MoFeCo4Al2 (R-3m)
functional: DFT-r2SCAN
net moment: 1.0 μB/atom

Ga2TeS (P-3m1, trigonal), P-3m1 site ordering, fraction of unlike pairs = 0%
functional: MACE-MPA-0+D3(BJ) (machine-learned potential)
volume: 25 Å³/atom

ZrMnIrSn (F-43m, cubic), in the unit cell of TiMnIrSn
functional: DFT-r2SCAN
mean distance to the nearest neighbour: 2.685 Å
mean distance from the Zr site to its 8 nearest neighbours: 2.685 Å

CoIrPt4Al8 (C2/m, monoclinic)
functional: DFT-HSE06
computed band gap: 0.0 eV

C5FeO5 (C2/c), at 1 GPa
functional: DD-PBE0
computed smallest direct gap: 6.649 eV

RuNiSi (P4/nmm, tetragonal), in the unit cell of PtNiSi
functional: DFT-r2SCAN
bulk modulus: 199 GPa

MgIn2HfO6 (R-3, rhombohedral)
functional: SevenNet-l3i5 (machine-learned potential)
remark: doubtful: the cells may differ in a second way, such as a distortion that only some of them made, so their differences needn't come from the stated change
bulk modulus: 127 GPa

geikielite (MgTiO3) (R-3), -3% uniaxial strain along [0001]
functional: mBJ
computed band gap: 4.6 eV
measured: unstrained MgTiO3 (geikielite, R-3): band gap 3.7 eV

Na3LuCl6 (R3, rhombohedral)
functional: SCAN
remark: doubtful: it includes the strain energy of another functional's geometry
energy of formation: -2.3 eV/atom

PbZn2O3 (Immm, orthorhombic)
functional: DFT (LDA)
bulk modulus: 156 GPa

Au3NbSeTe3 (R3m, rhombohedral)
functional: DFT-r2SCAN
remark: doubtful
mean electron mass: 0.73 m_e

TeAsBr (P3m1, trigonal), in the unit cell of TeAsI
functional: DD-r²SCANH
computed band gap: 1.5 eV